Compound	Symmetry	Case	Method	Remark	Result
(110)-oriented Al2 Co1 Cu1 surface	Fm3̄m, #225	t_film = 4.1 Å	MVS	-	work function 4.7 eV
In1 Pt1 Rh2	P4/mmm, #123	Cd(In) center, 1 out of 8	r²SCAN	-	lattice constant a 4.026 Å; lattice constant c 3.807 Å; mean distance from the doped site to its 12 nearest neighbours 2.802 Å; change in volume per atom -0.100 %
Mo1 Nb2 Se10 Ta2	Cm, #8	Bi(Se) center (site 8 of 10), 1 out of 30	rVV10	-	density of states within about 0.4 eV of the Fermi level 0.600 states/eV per atom
Na2BiSbTe4	P2/m	neutral Bi vacancy, 32-atom cell	AK13	-	theoretical widest gap near the Fermi level 1.716 eV; theoretical gap between filled and empty levels 0.000 eV
Pt4Ni5	C2/m	(110) surface, 6.7 Å film	r²SCAN	-	surface energy 2.3 J/m2
Mg1 O3 Pt1	R3c, #161	-	MACE-MPA-0 (machine-learned potential)	-	bulk modulus 176 GPa
Au1 C1 Ti3	Cmcm, #63	Si(C) center, 1 out of 6	HSE06	-	density of states within about 0.4 eV of the Fermi level 0.502 states/eV per atom
Co1 Ge1 Pt1	P3m1, #156	-	PBEsol	-	net moment 0.0 μB/atom
tetragonal yttrium niobate	-	Sb(Y) center, 1 out of 8	PBEsol	doubtful: the cell's symmetry or starting geometry may have kept it from a lower structure	substitution energy 7.1 eV
(111)-oriented L12 AgCu₃ surface	-	t_film = 8.6 Å	r²SCAN+rVV10	-	density of states within about 0.2 eV of the Fermi level 0.253 states/eV per atom
Cd2Hg2ZnTe5	I-4m2	(100) surface, 6.8 Å film	HSE06	-	electron affinity 3.7 eV
(001)-oriented Pt1 Ta1 surface	Pmma, #51	t_film = 5.0 Å	HSE06	-	density of states within about 0.2 eV of the Fermi level 0.655 states/eV per atom
PtAgGa2	Pmc21	-	optB86b-vdW	doubtful	density of states within about 0.4 eV of the Fermi level 0.265 states/eV per atom
Hf3 S5 Te1	P31m, #157	ultrathin sheet, number of layers: 4	mBEEF	-	mean electron mass 0.45 m_e
C1 N4 Na4 Si1	C2/m, #12	-	TASK	-	mean electron mass 0.74 m_e
(110)-oriented Fe1 Ga2 Y8 surface	C2/m, #12	t_film = 9.5 Å	MS0	-	density of states within about 0.2 eV of the Fermi level 1.108 states/eV per atom